{"compound": "BaSr2TaN3", "space_group": "Amm2", "method": "DFT-PBEsol", "remark": "doubtful", "hole effective mass (harmonic mean over directions) [m_0]": 1.165}
{"compound": "rhombohedral CdCl2 (cadmium(II) chloride)", "space_group": "No. 166", "system": "freestanding sheet, number of layers: 5", "method": "PBEsol+D3(BJ)", "remark": "doubtful", "hole effective mass (harmonic mean over directions) [m_0]": 5.100}
{"compound": "monoclinic ordered ZnSnSi0.5Ge0.5O5", "space_group": "No. 5", "method": "DFT-r2SCAN", "remark": "doubtful", "hole effective mass (harmonic mean over directions) [m_0]": 1.458}
{"compound": "trigonal Ge2Bi2Se5", "space_group": "No. 164", "method": "MS0", "hole effective mass (harmonic mean over directions) [m_0]": 0.219}